Computed values

When vacancy-ordered double perovskite Rb2PtCl6 in Fm-3m (-0.5% biaxial strain parallel to (001)) is calculated with evGW0@r2SCAN, the computed lowest direct bandgap is 4.771 eV.

When ordered MgZr0.5Ti0.5O3 in R3 (-1.2% biaxial strain parallel to (11-20)) is calculated with rigid-ion Morse (force field), the volume per atom is 10.9 Å^3/atom.

When BaRhO6I in P312 (at 15 GPa) is calculated with HSE (remark: doubtful: two programs disagree under PBEsol), the volume per atom is 13.4 Å^3/atom.

When Rh7Cd in Fm-3m is calculated with AM05, the computed VBM–CBM gap is 0.00 eV.

When ScNbO4 in P-4m2 is calculated with SCAN+rVV10, the volume per atom is 10.5 Å^3/atom.

When Fe5Sn7 in I4mm is calculated with GGA-PBEsol, the computed VBM–CBM gap is 0.00 eV.

When CaCd2AsSb in P3m1 is calculated with r²SCAN, the bulk modulus B is 49 GPa.

When As4Se2S3 in C2/c (uniaxial [100] strain of -3.6%) is calculated with PET-MAD-S 1.6+D3(BJ) (machine-learned potential), the elastic strain energy is 5.563 meV per atom and the uniaxial normal stress (compression negative) is -2.039 GPa.

When beta-O in R-3m (+2% biaxial strain in the (0001) plane) is calculated with r2SCAN+D3(BJ), the maximum local spin moment is 0.661 Bohr magnetons, the elastic strain energy is 0.351 meV per atom and the average in-plane stress (tensile positive) is 0.142 GPa.

When ordered HfSi0.5Ge0.5O4 in Cmmm is calculated with r²SCAN, the ρ is 7.736 g/cc, the average nearest-neighbour interatomic distance is 1.867 Å, the a is 6.399 Å, the cell length b is 6.552 Å, the unit cell dimension c is 5.997 Å and the mean bond length between the Si site and its 6 nearest neighbours is 1.832 Å.

We ran HISS on Ti4CuNi in P4/mmm and found that its volume per atom is 14.8 Å^3/atom.

We ran WC on CrFe3 in Pm-3n (remark: doubtful) and found that its density of states within about 0.2 eV of the Fermi energy is 0.795 states/eV per atom, its electron spin polarization in an energy window around E_F is -41.69 % and its maximum local spin moment is 2.299 Bohr magnetons.

When ordered Ge0.5Sn0.25Si0.25O2 in Pmmm (uniaxial strain ∥ [001]: +2%, transverse dimensions constant) is calculated with HSE, the computed VBM–CBM gap is 3.33 eV.

We ran r²SCAN on Hf3TiP4 in P-6m2 (P-6m2 order with 0% unlike pairs) and found that its volume per atom is 17.3 Å^3/atom.

When CdMg3S4 in Pmm2 is calculated with MACE-MPA-0 (machine-learned potential), the volume per atom is 23.9 Å^3/atom.

When CaRuSi3 in Cmmm is calculated with HSE, the heat of formation is -0.46 eV/atom.